Calculated properties

Q: What does r2SCAN+rVV10 give for the band of the bend of OH bonded to Hf and Si (one mode per cell) at the reacting site after the step O-HfCl3* + H2S → O-HfCl2(SH)* + HCl (earlier: HfCl4 binds at O-H and loses Cl as HCl) on Q³ α-cristobalite SiO2(101) surface (4.9 SiOH nm⁻²) (cell area 1.6 nm²) (remark: not checked against measurements; the product may have lower forms)?
A: The IR intensity per cell from the dynamic dipole normal to the surface is 130 km/mol.

Q: What does rev-vdW-DF2 give for the band of the bend of GeH bonded to three Si (2 modes per cell) at the reacting site before the step H* + H* → H2(g) (at the two atoms of one dimer (Si-H and Ge-H)) on otherwise bare Si(001)-2×1 (cell area 2.4 nm²) (remark: not checked against measurements)?
A: The IR intensity per cell from the dynamic dipole normal to the surface is 0.1 km/mol.